Q: What does LDA give for B2 IrAl (Pm-3m, No. 221)?
A: The mean Fermi velocity ⟨vF⟩ is 4.470 10⁵ m/s.

Task: estimate the PBE+D3(BJ) result for ZrTaSe2Te2 (Cm).
Answer: average nearest-neighbor distance at the 6-coordinate Zr site 2.817 Å

Q: What does r2SCAN give for KYSn2O6 (Amm2, No. 38) (P = 7.5 GPa)?
A: The CBM effective mass is 0.27 m_0.

Task: estimate the PBE result for InGa2P2As (Imm2, No. 44) (uniaxially strained by +2.4% along [100]).
Answer: E_strain 4.190 meV/atom and stress along the uniaxial loading direction (positive for tension) 2.319 GPa

Task: estimate the PBEsol result for Al4SbAs3 (P-43m, No. 215) (+1.5% equibiaxial strain in (001)).
Answer: crystal density 3.805 g/cm^3, avg. NN distance rNN 2.511 Å, shortest As–X distance (X in the first shell) 2.495 Å, distance from As to its farthest first-shell neighbor 2.497 Å and lattice strain perpendicular to the (001) planes -1.541 %

Q: What does PBEsol give for PdNi6In5 (Imm2, No. 44) (+1% equibiaxial strain in (001))?
A: The volume per atom is 16.5 Å³ per atom.

Task: estimate the PBE result for NaFe3AlSi (Immm, No. 71).
Answer: magnetization M 1.01 Bohr magnetons per atom

Q: What does MACE-MPA-0 (machine-learned potential) give for AgInI2 (I4/mcm) (+1% biaxial strain in the (110) plane)?
A: The volume per atom is 35.5 Å³ per atom.

Q: What does GFN1-xTB (tight binding) give for Al4PAs3 (R3m, No. 160)?
A: The volume per atom is 21.6 Å³ per atom.

Q: What does PBEsol give for InGaPSb (Pmm2) (-2.4% biaxial strain in the (001) plane)?
A: The E_strain is 8.949 meV/atom and the average in-plane stress (tensile positive) is -2.213 GPa.

Q: What does PBE give for HfZrO4 (Pc)?
A: The CBM effective mass is 1.61 m_0.

Q: What does PBE give for Pb2ZrSnO6 (Pmm2)?
A: The volume per atom is 14.6 Å³ per atom.

Task: estimate the PBEsol result for TiPt3Al8 (C222, No. 21).
Answer: density of states within about 0.4 eV of the Fermi energy 0.479 states/eV per atom

Q: What does vdW-DF-cx give for LaYAl2O6 (R32, No. 155) (uniaxially strained by +2.4% along [0001])?
A: The CBM effective mass is 1.27 m_0.

Q: What does rVV10 give for SrSnO2 (P4mm, No. 99)?
A: The formation energy from the elements is -2.11 eV per atom.

Q: What does HSE06@PBE give for a sheet of GeO?
A: The calculated Eg^dir is 3.837 eV.